First-principles data

Ba4Ca3Ge4Mg (space group Pm) by LDA (remark: doubtful: it includes the strain energy of another functional's geometry) => ΔHf -0.67 eV atom⁻¹
W2Mo2S5Te3 (space group P3m1), neutral Te vacancy (site 3 of 3), 48-atom cell by OFR2 => theoretical HOMO-LUMO gap 0.037 eV
Cs3MnI5 (space group I4/mcm), neutral I vacancy (next to 6 Cs), 36-atom cell by PBEsol+DMFT => largest persistent d-electron local moment in the paramagnet 4.868 μ_B, largest instantaneous d-shell moment m_inst 4.882 μ_B
BIn2LaRu2 (space group P4/mmm) by PBEsol => average DOS within approximately ±0.4 eV of the Fermi level 0.447 states/eV per atom
Ni3Zn2O8 (space group C2/m), S substituting for O (next to 3 Ni), 12.5% S by mTASK => total magnetization of the cell 2 μ_B, maximum local spin moment 0.764 μ_B
AlRu4Ta2Ti, (110) surface slab, thickness ≈ 9 Å, Ir substituted for the outermost Al by HSE06 => average DOS within approximately ±0.2 eV of the Fermi level 0.485 states/eV per atom
Fe2Ni5Pt2(001) surface (space group C2/m), d_slab = 6.2 Å by PBEsol => mean distance to the closest neighbouring atom 2.445 angstrom, distance between the top and bottom atomic planes of the slab 4.105 angstrom, shortest interatomic distance 2.404 angstrom
BiPt2Se3 (space group R-3m), neutral Pt vacancy defect (6-fold site), cell size N_atoms = 48 by rVV10 => average DOS within approximately ±0.4 eV of the Fermi level 0.409 states/eV per atom
TiTa8 (space group I4/mmm), (100) surface, 14.7 Å film by HSEsol => theoretical energy band gap 0.00 eV
Ge11Si (space group C2), As atom occupying a Si lattice site, 1/4 substitution by SevenNet-l3i5 (machine-learned potential) => energy of substitution 0.16 eV
FeNb2Te6 (space group C2/m) by HSE06 => maximum local spin moment 3.078 μ_B
GeMg2O8Sn2 (space group C2/m) by PBEsol => frequency of the lowest Γ-point optical mode (negative values denote imaginary frequencies) 72.80 1/cm
Ga5NP4 (space group Imm2) by r2SCAN => lattice parameter a 3.727 angstrom, unit-cell parameter b 18.71 angstrom, cell length c 5.223 angstrom, D_calc 4.436 g cm⁻³, mean distance to the closest neighbouring atom 2.204 angstrom, shortest interatomic distance 1.982 angstrom
AgInP2Se6 (space group P-31c), freestanding sheet, 1 ML by r²SCAN+D3(BJ) => energy of cleavage 0.30 J/m²
AsSSe6Sn3Ti (space group Cm), distant dopant pair by r²SCAN+D3(BJ) (remark: doubtful: it includes the strain energy of another functional's geometry) => pair interaction energy (negative = attractive) 0.062 eV
V2Mn3CoSi2 (space group R3m), neutral V-on-Co antisite, 32-atom cell by r2SCAN => avg. 1NN radial relaxation around the defect (+ outward, − inward) 0.009 angstrom, largest host-atom relaxation distance 0.032 angstrom